First-principles data

monoclinic In3Ga3N5As [Cm], S_{N} defect (site 4 of 5), substituted fraction x = 1/15 by HSE06 => N(E) within ~0.4 eV of E_F 0.055 states/eV per atom
cubic Zr3TiO [Pm-3m], neutral Va_{O} defect, 35 atoms/cell by r2SCAN => N(E) within ~0.4 eV of E_F 0.914 states/eV per atom
orthorhombic ZrTa3C4 [Pmmm], neutral Va_{Ta} defect (site 1 of 2), 32 atoms/cell by r2SCAN (remark: doubtful) => N(E) within ~0.4 eV of E_F 0.242 states/eV per atom
tetragonal Y4Ga2O [I4/mmm], neutral Va_{Ga} defect, 35 atoms/cell by PBEsol => N(E) within ~0.4 eV of E_F 0.605 states/eV per atom
RuPtGa2 [P4/mmm], neutral Ga-on-Ru antisite, 32-atom cell by TASK (remark: doubtful: the average over energy may be far from the value at the Fermi level itself, and can even change the other way) => N(E) within ~0.4 eV of E_F 0.309 states/eV per atom
CsCl-type RhIn [Pm-3m], Ge substituting for In, 1 in 16 by r2SCAN => N(E) within ~0.4 eV of E_F 0.520 states/eV per atom
V3GaN [Cmcm], neutral V vacancy (site 1 of 2), 30-atom cell by HSE06 => N(E) within ~0.4 eV of E_F 0.476 states/eV per atom
trigonal ZrTa4Nb3N8 [P3m1], S_{N} defect (site 6 of 8), dopant: S, 12.5% by PBEsol => N(E) within ~0.4 eV of E_F 0.350 states/eV per atom
tetragonal Ba2SrCa [P4/mmm] by PBEsol => N(E) within ~0.4 eV of E_F 1.493 states/eV per atom
orthorhombic LaRu2GeN [Cmcm] by PBEsol => N(E) within ~0.4 eV of E_F 0.519 states/eV per atom
Ti2GaN MAX phase, Ni_{Ga} defect, substituted fraction x = 1/8 by r2SCAN => N(E) within ~0.4 eV of E_F 0.427 states/eV per atom
tetragonal Mn3Co4Al [I4/mmm], Ga_{Al} defect, substituted fraction x = 1/4 by r2SCAN => N(E) within ~0.4 eV of E_F 0.716 states/eV per atom, spin polarization P close to the Fermi level 50.07 %, M_tot per cell 48.19 μ_B, max. atomic spin moment m_s 3.114 μ_B
orthorhombic RhPdAu7 [Imm2] by PBEsol => N(E) within ~0.4 eV of E_F 0.667 states/eV per atom, ΔE_mix vs. I4/mmm RhPd8 and I4/mmm RhAu8 -22.73 meV per atom
rhombohedral Mo7Cr [R-3m], neutral Mo_{Cr} defect, 32 atoms/cell by HSE03 => N(E) within ~0.4 eV of E_F 0.534 states/eV per atom
monoclinic AlGa3AsSb3 [Cm] by PBEsol => N(E) within ~0.4 eV of E_F 0.057 states/eV per atom
orthorhombic Rh5GaS8 [F222], N_{S} defect (next to 1 Ga and 3 Rh), substituted fraction x = 1/16 by r²SCAN+rVV10 => N(E) within ~0.4 eV of E_F 0.378 states/eV per atom
TiCrAs [P-62m], neutral As-on-Ti antisite, 27-atom cell by HSE12 => N(E) within ~0.4 eV of E_F 0.252 states/eV per atom, spin polarization P close to the Fermi level -10.68 %, M_tot per cell 18.58 μ_B, max. atomic spin moment m_s 3.133 μ_B
tetragonal Y2BiO2 [I4/mmm], Pd_{Bi} defect, substituted fraction x = 1/5 by PBEsol => N(E) within ~0.4 eV of E_F 0.133 states/eV per atom
monoclinic Mg5ZnIn2 [C2/m], Pb_{In} defect, substituted fraction x = 1/8 by r2SCAN => N(E) within ~0.4 eV of E_F 0.358 states/eV per atom
orthorhombic SrIrNi [Imma], Co_{Ir} defect, substituted fraction x = 1/12 by PBEsol => N(E) within ~0.4 eV of E_F 0.827 states/eV per atom, spin polarization P close to the Fermi level -9.40 %, M_tot per cell 2.289 μ_B, max. atomic spin moment m_s 1.409 μ_B
Hf10VSnSb4 [C2] by SCAN+rVV10 => N(E) within ~0.4 eV of E_F 0.757 states/eV per atom
rhombohedral La2RuZn3 [R-3m] by PBEsol => N(E) within ~0.4 eV of E_F 0.770 states/eV per atom
tetragonal cupric oxide [P4_2/mmc], Pb_{Cu} defect, dopant: Pb, 5% by HSE06 => N(E) within ~0.4 eV of E_F 0.332 states/eV per atom
β1-trinickel silicide, Re_{Si} defect, substituted fraction x = 1/8 by HISS => N(E) within ~0.4 eV of E_F 0.297 states/eV per atom
tetragonal Pt2CoAl3 [P4/mmm] by r²SCAN-L => N(E) within ~0.4 eV of E_F 0.451 states/eV per atom
InB3P2As2 [Amm2], Te substituting for As, 1 in 18 by r²SCAN+SOC => N(E) within ~0.4 eV of E_F 0.116 states/eV per atom
tetragonal Rh3Si [I4/mcm], Al_{Si} defect, substituted fraction x = 1/8 by MS-B86bl => N(E) within ~0.4 eV of E_F 0.805 states/eV per atom
monoclinic La3Ru2Sn7 [P2/m], Sb_{Sn} defect (site 3 of 4), substituted fraction x = 1/14 by r2SCAN => N(E) within ~0.4 eV of E_F 0.570 states/eV per atom
tetragonal NiAu3 [P4/mmm], neutral C_{i} defect, 32 atoms/cell by LDA (remark: doubtful: the average over energy may be far from the value at the Fermi level itself, and can even change the other way) => N(E) within ~0.4 eV of E_F 0.591 states/eV per atom
monoclinic CdAs4 [P2_1/c] by HISS => N(E) within ~0.4 eV of E_F 0.017 states/eV per atom
Co2HfSi2 [I4/mmm], Fe substituting for Si, 1 in 10 by HSE06 => N(E) within ~0.4 eV of E_F 0.303 states/eV per atom
orthorhombic URuB4 [Cmmm] by HISS => N(E) within ~0.4 eV of E_F 0.221 states/eV per atom